Simulation summary

ZnAlNO (No. 29), point defect C<sub>N</sub>, 1 in 8 by r2SCAN+D3(BJ) -> total magnetic moment per cell 1 μB, maximum local spin moment 0.448 μB